[transition-state theory on r2SCAN+rVV10] bare zinc-blende ZnS(110), etch step CHF3(g) → CHF2 (on 1 S) + F (on 1 Zn) (CHF3 breaking its C-F bond), 1.22 nm² cell (remark: not checked against measurements): lg(r/s⁻¹) per free surface site at 25 °C, starting from the gas at a pressure of 1 Torr = -19.8, lg(r/s⁻¹) per free surface site at 250 °C, starting from the gas at a pressure of 1 Torr = -10.5, lg(r/s⁻¹) per free surface site at 600 °C, starting from the gas at a pressure of 1 Torr = -5.4, log10 of the unimolecular rate constant in s⁻¹ at 25 °C, adsorbed state to transition state = -14.8, log10 of the unimolecular rate constant in s⁻¹ at 250 °C, adsorbed state to transition state = -3.4, log10 of the unimolecular rate constant in s⁻¹ at 600 °C, adsorbed state to transition state = 2.7
[r2SCAN with HSE06 band edges] cubic SrTiO3 [Pm-3m], interstitial Mn (remark: a lower state may be missing; such peaks were too low in GaN): PL peak position for radiative hole capture by the +2 charge state = 1.84 eV
[r2SCAN with half a core hole] amorphous indium gallium zinc oxide with an atomic ratio of In:Ga:Zn = 3:1:1, O atom (neighbours Ga at 1.84 Å (which has 4 O), In at 2.17 Å (6 O), In at 2.19 Å (6 O)), pristine, quenched model 8, 1 eV broadening, energies calibrated against the measured ZnO peak (remark: not checked against measurements; a learned potential made the glass): absolute height of the 1st of 2 peaks in the oxygen K-edge absorption spectrum = 1.15 Mb, O K-edge absorption cross section at the 2nd of 2 peaks = 1.09 Mb
[DFT (r2SCAN)] amorphous indium gallium zinc oxide with an atomic ratio of In:Ga:Zn = 5:1:3, O atom (bonded to 3 In and 1 Zn; 3.87 Å from the defect) at an O vacancy (charge +2; the missing O was bonded to 3 In and 1 Zn; nearest metals Zn at 2.1 Å, In at 2.5 Å, In at 2.6 Å, In at 2.8 Å and Zn at 3.1 Å) (remark: not checked against measurements; a learned potential made the glass; includes a lasting rearrangement of the glass; without the cell's charged background, about 0.2 eV higher per unit of positive charge; with the core hole its sign may differ): ΔE_B(O 1s, initial state) with respect to the pristine-film O average = 0.53 eV, O 1s BE shift (initial state only, same atom, defective minus pristine) = 0.11 eV
[r2SCAN with HSE06 band edges] diamond cubic Si [No. 227], Ce substitutional (Ce_{Si}) (remark: not converged with the cell's size; a charge may not be stable; such peaks were too low in GaN; not checked against measurements): PL peak position for radiative hole capture by the 0 charge state = 0.48 eV
[PBEsol ΔSCF on r2SCAN+rVV10 geometries] bare monoclinic-phase HfO2 (001) substrate, surface Hf atom (bonded to 4 O, and to F of the adsorbate; 0.9 Å below the adsorbate-free surface's top heavy atom) beside intact adsorbed BF3, adsorbed at an areal density of 0.95/nm² (remark: its lab check passed, but had no case like this; the surface is metastable, as it has a lower form; partly dissociated, with a bond stretched by over 18%; at best metastable, as a reacted form is lower; a bond of the surface opens; less sure for a transition metal in a compound): Hf 4f7/2 CLS relative to the substrate component = 0.30 eV
[LAK on r2SCAN geometries] amorphous In-Ga oxide (In:Ga = 2:1), O atom (neighbours Ga at 1.84 Å (which has 4 O), Ga at 1.86 Å (5 O), In at 2.05 Å (6 O); 3.53 Å from the defect) at an O vacancy with one H 4.3 Å away (charge -1; as H on metal; the missing O was bonded to 2 In and 1 Ga; the metals nearest to the vacant site are In at 1.8 Å, In at 2.0 Å, In at 2.2 Å, In at 2.3 Å and In at 3.8 Å) (remark: such values missed their lab check; a learned potential made the glass; it may ionize in a larger cell; metals trap two of the electrons, and in HSE06 such forms are almost never as stable as charge +1): ¹⁷O C_Q = 4.29 MHz, electric field gradient asymmetry parameter = 0.47
[BEEF-vdW on rev-vdW-DF2 geometries] Ti(0001) (clean surface), ordered monolayer of the amine C6H7N (R-NH2 → RNH2*, R = phenyl) (remark: this kind of calculation missed its lab check; r2SCAN+rVV10's magnetism here may be an artefact; at one density or more, not every molecule is bonded to the surface; at one density or more, a ring has leant over, and binds through its carbons; at one density or more, without spin, though the layer may be magnetic): surface density that minimises the energy per adsorbed molecule (3.37, 3.85 and 4.49 compared) = 3.37 molecules/nm²
[rev-vdW-DF2] unpassivated (110) face of rutile-structured SnO2, ordered monolayer of the amine C12H27N (R-NH2 → RNH2*, R = dodecyl), 4.66 × 10¹⁴ molecules/cm², 2 per cell (remark: not checked against measurements; sensitive to the slab's thickness; not every molecule is bonded to the surface): energy change per molecule on reaction of the gas with the uncoated surface (negative if energy is released) = -2.21 eV, monolayer formation energy per unit area from the uncoated surface and the gas (negative if favourable) = -10.3 eV/nm²
[HISS] 4H-SiC, complex of a vacancy on the Si sublattice and C-site B (V_{Si}–B_{C}), hk configuration, Si(h) and C(k) sites, total magnetic moment 0 μ_B for q = +3 and 1 μ_B for q = +2 (remark: it has rearranged away from the named sites; the spin is unsure; may be a broken-symmetry spin state; one charge is never the lowest (negative U); such values missed their lab check): E_em^vert (e⁻ capture, initial q = +3) = 2.16 eV, Franck-Condon photoionization energy for electron release from charge +2 = 3.05 eV, vertical PL energy, valence band hole captured by the defect at q = +2 = 0.63 eV, vertical absorption energy for exciting a valence band electron to the defect at charge +3 = 1.52 eV
[r2SCAN+rVV10] a (001) superlattice of anatase TiO2 and ZrO2, 5 and 1 cation planes in turn, stress-free, space group C2, the ideal anatase cell's axes a ≤ b (remark: not checked against measurements): lattice parameter along the a axis = 3.811 Å, b-axis length = 3.811 Å, c-axis length = 9.734 Å, volume per formula unit = 35.35 Å^3, maximum deviation of the cell angles from 90° = 0.1 degrees
[RPBE on rescaled r2SCAN geometries] tetragonal WSi2 [No. 139], F_{i} migration (remark: not checked against measurements): diffusion barrier in the (001) plane without zero-point correction = 0.24 eV, migration energy E_m within the (001) plane including r2SCAN ZPE = 0.22 eV
[r2SCAN+rVV10] single Pt adatom on monolayer h-BN under 1.5% of biaxial tension (remark: this method missed its lab check on barriers): hopping barrier along the easiest diffusion direction = 0.686 eV
[LAK on r2SCAN geometries] amorphous InGaZnO4 generated with a cooling rate of 3 K/ps, O atom (bonded to 1 In and 3 Zn; 3.33 Å from the defect) at interstitial H (charge -1; as H on metal; nearest metals Ga at 1.8 Å, In at 1.9 Å, Ga at 2.6 Å, In at 2.8 Å and Zn at 3.5 Å) (remark: such values missed their lab check; a learned potential made the glass; usually not the lowest form at this charge; includes a lasting rearrangement of the glass): ¹⁷O C_Q = -3.22 MHz
[r2SCAN+rVV10] single Sn adatom at a close-packed step on vicinal W(110) (remark: this method missed its lab check on barriers; the slab's magnetism may be an artefact): upper-terrace surface diffusion activation energy, hop mechanism = 0.491 eV, diffusion barrier for hopping along the lower step edge = 0.419 eV, hopping barrier for interlayer transport down the step, measured from the upper-edge site = 0.760 eV, step-edge (Ehrlich–Schwoebel) barrier for interlayer hopping, descent saddle minus terrace saddle = 0.499 eV
[RPBE] Si diffusion along the Σ5 (210)[001] symmetric tilt grain boundary in bcc Mo (remark: the same calculation in r2SCAN missed its lab check): substitutional Si energy relative to the most stable Si site there = 0.00 eV, energy of substitutional Si paired with an Mo-site vacancy, relative to the lowest-energy Si state there = 1.10 eV, energy penalty for Si as an interstitial or interstitialcy relative to its most stable state there = 1.53 eV
[DFT (r2SCAN)] O vacancy with added N near the amorphous SiO2/amorphous InGaZnO4 interface, depth in a-InGaZnO4 = 1.3 Å, relative to interface 1 (remark: one site in one model; the glass itself may hold the carrier; the passivant doesn't stay bonded at the defect; includes a wider rearrangement of the stack; an unsure charge correction; the same calculation in HSE06 missed its lab check): thermodynamic transition level ε(+5/0) relative to the valence band maximum of amorphous InGaZnO4 = 0.94 eV, thermodynamic transition level ε(+4/0) relative to the valence band maximum of amorphous InGaZnO4 = 0.95 eV
[binary-encounter-Bethe (BEB) theory on Hartree-Fock orbitals with an ωB97M-V threshold] gaseous AlCl(SMe), name: chloro(methanethiolato)aluminium (remark: this method missed its lab check): peak value of the total electron ionisation cross-section Q_ion = 12.8 Å²
[LAK with a full core hole on r2SCAN geometries] amorphous indium gallium zinc oxide with an atomic ratio of In:Ga:Zn = 4:1:1, O atom (neighbours Zn at 1.93 Å (which has 4 O), In at 2.11 Å (6 O), In at 2.15 Å (5 O), In at 2.53 Å (4 O); 3.1 Å from the defect) at an O vacancy (charge 0; the missing O was bonded to 4 In; nearest metals In at 1.8 Å, In at 2.1 Å, In at 2.2 Å, In at 2.8 Å and In at 3.5 Å), 1 eV smearing, energy calibration from the experimental ZnO peak position (remark: not checked against measurements; a learned potential made the glass; includes a lasting rearrangement of the glass): absolute height of the 1st of 4 peaks in the oxygen K-edge absorption spectrum = 0.99 Mb, O K-edge absorption cross section at the 2nd of 4 peaks = 0.69 Mb, oxygen K-edge X-ray absorption cross section at peak 3 of 4 = 0.60 Mb, O K-edge NEXAFS peak height (absolute cross section, 4th of 4 peaks) = 0.37 Mb
[DFT (PBEsol)] hydroxylated α-Al2O3(0001), with 15.3 bridging OH per nm², band of the bend of OH bonded to two Al (the highest in wavenumber of 3 such; one mode per cell) at the reacting site before the step O-SiMe3* + AlMe3 → O-AlMe2* + SiMe4 (earlier: SiMe3(NMe2) binds at O-H and loses NMe2 as HNMe2), 1.4 nm² cell (remark: such values missed their lab check in r2SCAN+rVV10): ω_harm = 938 cm⁻¹
[DFT (r2SCAN)] Ru [P63/mmc], Cu-O pair (Cu on Ru's site and interstitial O), 96-site supercell: d(Cu–O) in the lowest-energy structure found = 1.80 Å
[r2SCAN+rVV10] antiparallel bilayer of H-WTe2 on HfS2 with its upper layer shifted 7/12 of the cell's long diagonal from AbC CbC stacking, sites lettered from the bottom, anions in capitals, strained to a common lattice, AbC AcA is at 1/3 (remark: not checked against measurements; rough, as the gap is nearly or fully closed): energy relative to AbC AcA stacking = 29.51 meV per unit cell, perpendicular distance between facing atomic planes of neighbouring layers = 3.444 Å, electrostatic potential of the top vacuum region relative to the bottom one = 272.7 mV
[r2SCAN+rVV10] perovskite-phase BaTiO3 with La occupying 1 of the Ba sites and N occupying 1 of the O sites in 8 formula units, most favorable arrangement found, cell and ions relaxed, space group Cm (No. 8), referred to pseudo-cubic axes a ≤ b ≤ c (remark: not checked against measurements; includes local shifts around the defects): mean polar off-centring of titanium along the a axis = 0.062 Å, polar displacement parallel to b averaged over titanium sites = 0.062 Å, site-averaged Ti polar displacement δ_c = 0.135 Å
[PBE0-D3(BJ)/SMD//B3LYP-D4] the aqueous oxidation of the Si-Si bond of SiF3-SiH2OH (a cluster model of silicon) by HO2⁻, 3 further explicit waters, etchant at 1 mol/L, multistep oxidation (remark: this method missed its lab check): Gibbs free energy barrier at 25 °C (largest rise from the reactants or any preceding minimum, including off-path minima) = 51.9 kJ/mol, lg(k/s⁻¹) per bond from Eyring theory at 25 °C and c(etchant) = 1 mol/L = 3.7